First-principles data

Ga$_4$InP$_4$As [R3m], neutral P on the Ga site (P$_\text{Ga}$) (site 4 of 4), 30-atom cell, from the pure elements
functional: PBEsol
E$_f$: 2.58 eV

BiAuSrSe$_3$ [P2$_1$/m], neutral Bi vacancy defect (Vac$_\text{Bi}$), 24-atom cell, from the pure elements
functional: r2SCAN
remark: doubtful: it includes the strain energy of another functional's geometry
E$_f$: 2.38 eV

Ga$_2$Cu$_2$Y [I4/mmm], neutral Y on the Ga site (Y$_\text{Ga}$), 25-atom cell, from the pure elements
functional: HSE06
remark: doubtful: it includes the strain energy of another functional's geometry
E$_f$: 2.20 eV

NbMo6 [R-3], neutral O interstitial, 35-atom cell, Nb-rich
functional: r2SCAN+D3(BJ)-ATM
E$_f$: -0.27 eV